Calculated properties

Calculations on NbWRu2Ni4Si10 [C2] with r²SCAN yield a cell parameter a of 5.572 Å, a lattice parameter b of 16.58 Å, a c lattice constant of 5.570 Å, a ρ_calc of 6.419 g cm⁻³, an average nearest-neighbour interatomic distance of 2.373 Å and a conventional unit-cell parameter β of 91.04 °.

With r²SCAN, we obtain for Sc₄As₂SbSe [P2/m] (+1.2% isotropic strain within the (001) plane) a cell parameter a of 6.922 Å, a lattice parameter b of 3.984 Å, a c lattice constant of 6.812 Å, a ρ_calc of 4.978 g cm⁻³, an average nearest-neighbour interatomic distance of 2.769 Å and a shortest As–neighbor distance in the first coordination shell of 2.732 Å.

Calculations on SnGe₅Pb₂ [Pmm2] (uniaxially strained by -0.75% along [001]) with r²SCAN yield a cell parameter a of 4.273 Å, a lattice parameter b of 8.694 Å, a c lattice constant of 6.152 Å, a ρ_calc of 6.512 g cm⁻³, an average nearest-neighbour interatomic distance of 2.573 Å and a shortest Pb–neighbor distance in the first coordination shell of 2.703 Å.

With r²SCAN, we obtain for FeNi₉Cu₂ [P4/mmm] (uniaxially strained by -2.4% along [001]) a cell parameter a of 3.546 Å, a c lattice constant of 10.22 Å, a ρ_calc of 9.186 g cm⁻³, an average nearest-neighbour interatomic distance of 2.455 Å, a shortest Fe–neighbor distance in the first coordination shell of 2.454 Å and a longest Fe–neighbour distance in the first coordination sphere of 2.508 Å.

Calculations on Bi₂SO₅ [P1] (under an applied pressure of 7.5 GPa) with HSE06 yield a cell parameter a of 4.041 Å, a lattice parameter b of 4.041 Å, a c lattice constant of 6.799 Å, a ρ_calc of 8.501 g cm⁻³, an average nearest-neighbour interatomic distance of 1.852 Å and a shortest S–neighbor distance in the first coordination shell of 1.500 Å.

Calculations on Cr₇Ge [Pm3̄] (-2% isotropic strain within the (111) plane) with r²SCAN yield a cell parameter a of 4.508 Å, a ρ_calc of 7.922 g cm⁻³, a longest Cr–neighbour distance in the first coordination sphere of 2.823 Å and a strain along the (111) plane normal of 2.188 %.

Calculations on BaScCuSe₃ [Cmcm] with r²SCAN yield a cell parameter a of 4.065 Å, a lattice parameter b of 13.93 Å, a c lattice constant of 10.25 Å, a ρ_calc of 5.523 g cm⁻³, an average nearest-neighbour interatomic distance of 2.616 Å and a shortest Sc–neighbor distance in the first coordination shell of 2.723 Å.

Calculations on Ti₅W₃CN₃ [Imm2] (under an applied pressure of 8 GPa) with r²SCAN yield a cell parameter a of 6.018 Å, a lattice parameter b of 6.917 Å, a c lattice constant of 6.949 Å, a ρ_calc of 9.701 g cm⁻³, an average nearest-neighbour interatomic distance of 2.013 Å and a shortest N–neighbor distance in the first coordination shell of 1.987 Å.

With HSE06, we obtain for ZnMgSe₂ [Pmc2₁] a cell parameter a of 4.114 Å, a lattice parameter b of 7.151 Å, a c lattice constant of 6.719 Å, a ρ_calc of 4.161 g cm⁻³ and an average nearest-neighbour interatomic distance of 2.494 Å.

Calculations on CaPdPO₆ [P312] (-2.4% isotropic strain within the (0001) plane) with r²SCAN yield a cell parameter a of 4.761 Å, a c lattice constant of 5.101 Å, a ρ_calc of 4.536 g cm⁻³, an average nearest-neighbour interatomic distance of 1.790 Å, a shortest P–neighbor distance in the first coordination shell of 1.690 Å and a longest P–neighbour distance in the first coordination sphere of 1.690 Å.

With PBEsol, we obtain for FePd₅Sb [P4/mmm] (uniaxially strained by -0.75% along [110]) a cell parameter a of 3.899 Å, a c lattice constant of 7.353 Å, a ρ_calc of 10.54 g cm⁻³, an average nearest-neighbour interatomic distance of 2.670 Å, a shortest Sb–neighbor distance in the first coordination shell of 2.657 Å and a longest Sb–neighbour distance in the first coordination sphere of 2.657 Å.

With r²SCAN, we obtain for In₂TeS [Ima2] (-1.2% isotropic strain within the (001) plane) a cell parameter a of 6.769 Å, a lattice parameter b of 8.278 Å, a c lattice constant of 8.418 Å, a ρ_calc of 5.482 g cm⁻³, an average nearest-neighbour interatomic distance of 2.797 Å and a shortest In–neighbor distance in the first coordination shell of 2.490 Å.

With PBEsol, we obtain for YFeB [P4/nmm] a cell parameter a of 3.525 Å, a c lattice constant of 7.512 Å, a ρ_calc of 5.535 g cm⁻³, an average nearest-neighbour interatomic distance of 2.278 Å, a shortest Y–neighbor distance in the first coordination shell of 2.806 Å and a longest Y–neighbour distance in the first coordination sphere of 2.870 Å.

Calculations on In₅AsAlP₇ [R3m] (-2% isotropic strain within the (0001) plane) with r²SCAN yield a cell parameter a of 4.108 Å, a c lattice constant of 68.38 Å, a ρ_calc of 4.450 g cm⁻³, an average nearest-neighbour interatomic distance of 2.463 Å, a shortest As–neighbor distance in the first coordination shell of 2.326 Å and a longest As–neighbour distance in the first coordination sphere of 2.382 Å.

With r²SCAN, we obtain for CoPt₃Ni₂Si₃ [Imm2] a cell parameter a of 2.872 Å, a lattice parameter b of 4.259 Å, a c lattice constant of 19.69 Å, a ρ_calc of 11.66 g cm⁻³ and an average nearest-neighbour interatomic distance of 2.341 Å.

Calculations on ZrTi₃Se₁₂ [Cm] (uniaxially strained by +0.5% along [100]) with HSE06+D3 yield a cell parameter a of 10.66 Å, a lattice parameter b of 7.173 Å, a c lattice constant of 10.22 Å, a ρ_calc of 5.490 g cm⁻³, an average nearest-neighbour interatomic distance of 2.455 Å and a shortest Zr–neighbor distance in the first coordination shell of 2.675 Å.